Calculated properties

B at the Σ5 (001) twist grain boundary in fcc Cu, one solute atom per 0.64 nm² | RPBE (remark: the same calculation in r2SCAN missed its lab check) | solute trapping energy at the most stable trap site relative to an interstitial site in bulk Cu, negative if trapped -1.28 eV